First-principles data

Ti<sub>2</sub>PdAsTe<sub>2</sub> (R-3m)
functional: r²SCAN
formation energy: -0.7 eV/atom

Sc<sub>4</sub>CaO<sub>6</sub>(1 3 0) slab (Cmcm)
functional: RPBE
RPBE-calculated hydrogen adsorption energy ΔE_H*: -0.71 eV
NH<sub>2</sub> adsorption energy using the revised PBE functional of Hammer, Hansen and Nørskov: -1.38 eV
relative adsorption energy E<sub>ad</sub>(H) − E<sub>ad</sub>(NH<sub>2</sub>) at the RPBE level: 0.68 eV

Sr2MgTeO6 (I4/m), (100) surface
functional: r²SCAN
surface energy σ: 1.4 J m-2

Nb<sub>2</sub>Sr<sub>5</sub>O<sub>10</sub> (P1)
functional: r2SCAN+rVV10
theoretical density: 5.16 g/cm^3
energy relative to the most stable decomposition products: 12 meV atom⁻¹
cohesive energy per atom: 6.25 eV/atom

orthorhombic magnesium silicon nitride
functional: r2SCAN+rVV10
theoretical density: 3.16 g/cm^3
energy relative to the most stable decomposition products: -215 meV atom⁻¹
cohesive energy per atom: 5.48 eV/atom
experiment: density 3.12 g/cm³ (X-ray density, X-ray powder diffraction)

ordered Ga<sub>0.125</sub>Al<sub>0.875</sub>Sb (P3m1)
functional: r²SCAN
bulk modulus B: 55 GPa

TiNbAu (P4/nmm)
functional: rev-vdW-DF2
theoretical density: 10.92 g/cm^3
energy relative to the most stable decomposition products: 0 meV atom⁻¹
density of states at the Fermi level: 0.94 per eV per atom

AlAsS (Pbam)
functional: r2SCAN+rVV10
formation energy: -0.8 eV/atom